{"compound": "SnO2 (space group P42/mnm) with 2.08% of the Sn atoms replaced by P (5.7×10²⁰ cm⁻³)", "system": "periodic dopants in charge state q = 0, undoped lattice parameters from r2SCAN, w/o SOC", "method": "LAK on r2SCAN geometries", "remark": "the same calculation in HSE06 missed its lab check", "calculated ΔEg (undoped host, same electron density, jellium background) [eV]": -0.001, "increase in the optical gap ΔEg,opt (undoped host, equal electron density in jellium) [eV]": 0.991, "optical effective mass of the undoped host with the same number of electrons added in a jellium background [m_0]": 0.350, "unscreened ħω_p (undoped host, same electron count, jellium background) [eV]": 1.50}
{"compound": "TiAlN2", "space_group": "I4_1/amd", "system": "P interstitial migration, in its stable configuration P displaces N and occupies its site, in the direction of fastest diffusion, which lies in the (001) plane", "method": "PBEsol + harmonic transition-state theory on rescaled r2SCAN geometries and vibrations", "remark": "not checked against measurements; the small cell strains the interstitial, raising its energy; the small cell strains the saddle, raising its energy; one saddle of the network is mostly a move of host atoms, with an assumed prefactor; most of the impurity would be trapped at vacancies, so a measured diffusivity would be lower", "base-10 logarithm of the diffusivity D (m²/s) at 100 °C": -31.3, "base-10 logarithm of the diffusivity D (m²/s) at 400 °C": -20.4, "base-10 logarithm of the diffusivity D (m²/s) at 800 °C": -15.4, "activation energy for diffusion from the Arrhenius slope at 400 °C [eV]": 1.81, "log10 D0 (D0 in m²/s, T = 400 °C)": -6.8}
{"compound": "orthorhombic strontium bismuth tantalate", "space_group": "Cmc2_1", "system": "point defect Ag(i)", "method": "r2SCAN with HSE06 band edges", "remark": "a lower state may be missing; less sure for a partly filled d or f shell; a charge may not be stable; the host's gap is unsure", "(3+/2+) level relative to the valence band maximum [eV]": 1.19, "(3+/2+) level's depth below the conduction band minimum [eV]": 2.58, "(2+/+) level relative to the valence band maximum [eV]": 1.22, "(2+/+) level's depth below the conduction band minimum [eV]": 2.55}
{"compound": "O vacancy close to the GaAs(110)/HfO2 interface", "system": "interface 1 (upper GaAs(110) against HfO2) + 5.4 Å into a-HfO2, site with 3 bonded Hf", "method": "TASK", "remark": "one site in one model; a metastable level in HSE06; not converged with the cell's size; a lower structure may be missing; the same calculation in HSE06 missed its lab check", "Fermi level position above the GaAs VBM where the stable charge state changes between +2 and +1 [eV]": 1.09}
{"compound": "InAl3As4", "space_group": "P-43m", "system": "point defect Pt(i), alloy with ordered site occupancies", "method": "G0W0@r2SCAN + r2SCAN relaxation energies", "remark": "a lower state may be missing; spin-orbit coupling matters here, and is left out; less sure for a partly filled d or f shell; not converged with the cell's size; not checked against measurements", "(+/0) level relative to the valence band maximum [eV]": 0.49}
{"compound": "alpha-alumina", "space_group": "R-3c", "system": "Mg(Al)-La(Al) associate, charge 0, spin 1/2, about C1 symmetry, nucleus: O with 2 Al at 1.87 to 1.92 Å, 1 Mg at 2.00 Å, 1 O at 2.12 Å and 1 La at 2.18 Å, 2.12 Å from the atom with the most spin", "method": "PBEsol on HSE06 geometries", "isotropic hyperfine interaction with the oxygen-17 nucleus [MHz]": -49.1, "A_dip(¹⁷O) (A∥ = A_iso + 2A_dip) [MHz]": -57.8, "¹⁷O CQ [MHz]": -5.06, "integrated spin magnetization in the atom's Voronoi volume [electrons]": 0.349}
{"compound": "low quartz (silica)", "system": "point defect Cr(i)", "method": "r2SCAN", "remark": "the guest may have taken a host atom's site", "QTAIM charge of the Cr atom with the defect in the -2 charge state [e]": 0.83}
{"compound": "otherwise H-covered AlN(0001)", "system": "reaction H2O(g) + C2H5* → OH* + C2H6(g) (exchange with a surface group; the molecule's H atom bonds to the surface group's C atom, and the rest of the molecule stays on the surface) at a surface Al atom, H on three top atoms in four, a neighbouring Al bears H, 1.00 nm² cell", "method": "HSE06-D3(BJ)//r2SCAN+rVV10", "remark": "not checked against measurements; the surface rearranged as it relaxed", "pre-reaction adsorption energy (negative = energetically favorable) [eV]": -2.07, "final-state energy with the by-product desorbed, referenced to the isolated reactants [eV]": -1.41, "energy change on going from infinitely separated reactants to surface-bound products, before any desorb [eV]": -2.19, "gaseous product desorption energy [eV]": 0.78}
{"compound": "hydroxyl-terminated monoclinic ZrO2(001) with 7.5 bridging OH/nm², loaded with 3.7 HCl/nm²", "system": "A = 1.07 nm² per surface cell", "method": "r2SCAN+rVV10", "total number of ruptured back bonds in the cell": 0}
{"compound": "the gas-phase abstraction Ti(N(CH3)2)2Cl2 + H → Ti(CH3NCH2)(N(CH3)2)Cl2 + H2", "method": "PW6B95-D3(BJ)//ωB97X-D3(BJ)", "remark": "the same calculation in ωB97M-V missed its lab check on activation energies", "activation enthalpy ΔH‡ at 298 K for the doublet pathway from isolated reactants [kJ/mol]": 5.8}
{"compound": "a-InGaZnO4 terminated by OH at an areal density of 6.9 nm⁻²", "system": "band of the Ti-O stretch of OH bonded to Ga and Ti (mixed with the Ga-O stretch of O bonded to Ga and Ti; one mode per cell) at the reacting site after the step O-H* + TiCl4 → O-TiCl3* + HCl, A_cell = 1.2 nm²", "method": "r2SCAN+rVV10", "remark": "such values missed their lab check in r2SCAN+rVV10; one small patch, and a learned potential made the glass; the product may have lower forms", "ν̃_harm [cm-1]": 506}
{"compound": "hydroxylated monoclinic HfO2(-111), with 2.3 terminal OH and 2.3 bridging OH per nm²", "system": "reaction OH* + NH3 → NH2* + H2O (surface group's replacement), 1.31 nm² cell", "method": "r2SCAN+rVV10", "change in outward dipole moment per cell from the pre-reaction to the post-reaction surface (any gaseous product removed) [e Å]": 0.19}